First-principles data

Mo5W4Zr (101) surface (P4/mmm, tetragonal), slab thickness = 12.4 Å / rev-vdW-DF2 / work function φ: 3.94 eV
ScSe4Te (C2/m, monoclinic), two-dimensional crystal, 3-layer / rVV10 (remark: doubtful: the cells may differ in a second way, such as a distortion that only some of them made, so their differences needn't come from the stated change) / work function φ: 5.95 eV